Task: estimate the DFT-PBEsol result for non-crystalline W₅₄B₃₆N₁₀ (melt-and-quench method) (remark: some light atoms bonded to each other; a learned potential made the glass).
Answer: density d 15.2 g/cm³

Q: What does r²SCAN+rVV10 give for Li-Ta co-doped wurtzite GaN with 4.17% Li and 4.17% Ta on the cation sites (no applied stress, one SQS realization with cell contents Ga₄₄Li₂Ta₂N₄₈)?
A: The volumetric mass density is 6.230 g/cm³, the effective polar optical phonon frequency in the plane normal to c is 539 cm⁻¹ and the effective polar phonon frequency parallel to c is 509 cm⁻¹.

Task: estimate the DFT-PBEsol result for non-crystalline Ru₅₄Ta₃₆C₁₀ (melt-and-quench method) (remark: a learned potential made the glass).
Answer: density d 13.9 g/cm³

Task: estimate the r²SCAN+rVV10 result for cation-anion co-doped m-ZrO₂ (P21/c), Y on 3.12% of cation sites, H on 1.56% of anion sites (no applied stress, one SQS realization with cell contents Zr₃₁YO₆₃H).
Answer: volumetric mass density 5.785 g/cm³ and effective polar-mode frequency 353 cm⁻¹

Q: What does DFT-PBEsol give for randomly placed Ni atoms on Co sites in cubic cobalt disilicide [Fm3̄m, no. 225] (concentration 75% on the cobalt sublattice, 25.1 per 100 sites overall)?
A: The crystallographic density D_x is 4.97 g/cm³ and the volume change relative to the perfect crystal with the same number of lattice sites (uncertainty at least 0.5 percentage points) is 2.3 %.

Q: What does DFT-PBEsol give for randomly placed Ga atoms on Al sites in cubic nickel monoaluminide [Pm3̄m, no. 221] (concentration 12% on the aluminum sublattice, 6.1 per 100 sites overall)?
A: The crystallographic density D_x is 6.43 g/cm³ and the volume change relative to the perfect crystal with the same number of lattice sites (uncertainty at least 0.5 percentage points) is 0.6 %.

Q: What does rev-vdW-DF2 give for solid Zr(C5H5)2(CH6B)Cl (CH6B has SMILES [BH3-]C) (P21/c molecular crystal with 8 formula units in the primitive unit cell)?
A: The mass per unit volume is 1.607 g/cm³ and the lattice constant along the unique axis is 13.168 Å.

Task: estimate the r²SCAN+rVV10 result for magnesium-doped wurtzite ZnS (25% of cation sites) (no applied stress, one SQS realization with cell contents Zn₃₆Mg₁₂S₄₈).
Answer: volumetric mass density 3.596 g/cm³, effective polar optical phonon frequency in the plane normal to c 296 cm⁻¹ and effective polar phonon frequency parallel to c 291 cm⁻¹

Q: What does r²SCAN+rVV10 give for scandium and molybdenum co-doped tetragonal-phase HfO₂ (P42/nmc), at 6.25% and 3.12% of cation sites, respectively (no applied stress, one SQS realization with cell contents Hf₂₉Sc₂MoO₆₄)?
A: The volumetric mass density is 10.060 g/cm³ and the effective polar-mode frequency is 175 cm⁻¹.

Q: What does DFT-PBEsol give for amorphous Ru65Mo35 (melt-quenched) (remark: a learned potential made the glass)?
A: The density d is 11.5 g/cm³.

Q: What does r²SCAN+rVV10 give for tetragonal (P42/nmc) HfO2 with Sc on 3.12% of the cation sites and P on 3.12% of the cation sites (stress-free, one quasi-random Hf30ScPO64 cell)?
A: The volumetric mass density is 10.167 g/cm³.

Q: What does rev-vdW-DF2 give for solid Hf2(thd)2(OiPr)6 (molecular crystal, space group P1̄, 1 formula unit per primitive cell, disorder removed by choosing one ordered configuration)?
A: The mass per unit volume is 1.530 g/cm³ and the wavenumber of the lowest-lying optical phonon at the Brillouin zone center is 33 cm⁻¹.

Task: estimate the rev-vdW-DF2 result for solid C19H46N3SbSi3 (SMILES CC(C)(C)[N]1[Sb]2[N](C(C)(C)C)[Si](C)(C)C([Si]1(C)C)[Si](C)(C)[N]2C(C)(C)C) (P21/c molecular crystal with 4 formula units in the primitive unit cell).
Answer: mass per unit volume 1.365 g/cm³ and lattice constant along the unique axis 10.814 Å

Task: estimate the rev-vdW-DF2 result for solid C3H12BN (SMILES [BH3-][NH2+]CCC) (P21/c molecular crystal with 4 formula units in the primitive unit cell).
Answer: mass per unit volume 0.872 g/cm³, lattice constant along the unique axis 8.514 Å and wavenumber of the lowest-lying optical phonon at the Brillouin zone center 29 cm⁻¹

Q: What does r²SCAN+rVV10 give for lanthanum and molybdenum co-doped tetragonal-phase HfO₂ (P42/nmc), at 12.5% and 6.25% of cation sites, respectively (no applied stress, one SQS realization with cell contents Hf₂₆La₄Mo₂O₆₄) (remark: the tetragonal cell is distorted, and is tetragonal only on average)?
A: The volumetric mass density is 9.518 g/cm³ and the effective polar-mode frequency is 233 cm⁻¹.

Q: What does DFT-PBEsol give for randomly placed Si atoms on Ca sites in CaSi2 [R-3m] (6.1 per 100 lattice sites, or 18% of the Ca sites) (remark: many defects may have changed form on relaxing; not fully relaxed)?
A: The crystallographic density D_x is 2.52 g/cm³ and the volume change relative to the perfect crystal with the same number of lattice sites (uncertainty at least 0.5 percentage points) is -3.2 %.

Q: What does r²SCAN+rVV10 give for polar Pca2₁ ZrO₂ with cation-site Al and anion-site H fractions of 6.25% and 3.12% respectively (no applied stress, one SQS realization with cell contents Zr₃₀Al₂O₆₂H₂)?
A: The volumetric mass density is 5.874 g/cm³ and the effective polar-mode frequency is 309 cm⁻¹.

Q: What does r²SCAN+rVV10 give for polar o-Hf₀.₇₅Zr₀.₂₅O₂ with 3.12% of the cations replaced by Ge (no applied stress, one SQS realization with cell contents Hf₂₃Zr₈GeO₆₄)?
A: The volumetric mass density is 9.253 g/cm³ and the effective polar-mode frequency is 307 cm⁻¹.

Task: estimate the DFT-PBEsol result for amorphous Ti72Si18C10 (melt-quenched) (remark: a learned potential made the glass).
Answer: density d 4.53 g/cm³

Task: estimate the rev-vdW-DF2 result for solid OsF6 (molecular crystal, space group Pnma, 4 formula units per primitive cell) (remark: the crystal's electronic state is unsure).
Answer: mass per unit volume 5.052 g/cm³, shortest cell axis length 4.976 Å, second-smallest lattice parameter, median(a, b, c) 8.580 Å and longest lattice parameter 9.369 Å

Task: estimate the r²SCAN+rVV10 result for cobalt-doped wurtzite ZnO (16.7% of cation sites) (no applied stress, one SQS realization with cell contents Zn₄₀Co₈O₄₈) (remark: an electronic state is unsure).
Answer: volumetric mass density 5.696 g/cm³

Task: estimate the r²SCAN+rVV10 result for monoclinic (P21/c) HfO2 with Al on 6.25% of the cation sites and Mo on 3.12% of the cation sites (stress-free, one quasi-random Hf29Al2MoO64 cell).
Answer: volumetric mass density 9.717 g/cm³ and effective polar-mode frequency 342 cm⁻¹

Q: What does rev-vdW-DF2 give for solid V(iPr-amd)(C5Me5)Cl (P21/c molecular crystal with 4 formula units in the primitive unit cell)?
A: The mass per unit volume is 1.257 g/cm³ and the lattice constant along the unique axis is 9.037 Å.

Q: What does rev-vdW-DF2 give for solid Yb(C11H21Si2)3 (C11H21Si2 has SMILES C[Si](C)(C)c1cc[c-]([Si](C)(C)C)c1) (P21/c molecular crystal with 4 formula units in the primitive unit cell)?
A: The mass per unit volume is 1.323 g/cm³ and the lattice constant along the unique axis is 13.459 Å.